Calculated properties

1. pristine TiN(100), reaction Hf(MeCp)2Me2 → C14H19Hf* + H* (by C-H scission, on the surface's metal atoms; Hf(MeCp)2Me2 = dimethylbis(methylcyclopentadienyl)hafnium), 1.78 nm² supercell: optB88-vdW//r2SCAN+rVV10 (remark: r2SCAN+rVV10 missed its lab check on barriers) ETS − EIS, with the adsorbed state as initial state (IS) 1.54 eV, saddle-point energy relative to the isolated reactants 0.33 eV
2. a-HfO2 with a surface OH coverage of 6.7 per nm², reaction SiMe3(NHSiMe3) → SiMe3* + NHSiMe3* (with one of the surface's OH pulled off it and onto the Si, so that the unit has no bond to the surface; SiMe3(NHSiMe3) = hexamethyldisilazane), 1.19 nm² supercell: r2SCAN+rVV10 (remark: this method missed its lab check on barriers; one patch of a glass that a learned potential made) ETS − EIS, with the adsorbed state as initial state (IS) 1.21 eV, saddle-point energy relative to the isolated reactants 0.10 eV